a Si vacancy with added H near the interface of SiO2 on the polar faces of 4H-SiC, 3.2 Å into the 4H-SiC from interface 1, the Si face, (0001), of 4H-SiC against SiO2
functional: HISS
remark: one site in one model; a metastable level in HSE06; the defect moves or rebonds away from this site; a broken-symmetry spin state; the same calculation in HSE06 missed its lab check
ε(+1/0) − E_VBM, 4H-SiC: 1.40 eV